First-principles data

Calculations on MnFe2PtNi2 (space group P4mm) with PBEsol (remark: doubtful) yield a lattice constant a of 2.617 Å, a lattice constant c of 10.46 Å, a density of 11.11 g/cm³ and a mean distance to the nearest neighbour of 2.504 Å.

With r²SCAN, we obtain for VB (space group I4_1/amd, #141) (under 10 GPa pressure) a lattice constant a of 2.958 Å, a lattice constant c of 15.90 Å, a density of 5.896 g/cm³ and a mean distance to the nearest neighbour of 1.992 Å. As measured, VB (Cmcm) at ambient pressure has a density of 5.6 g/cm³.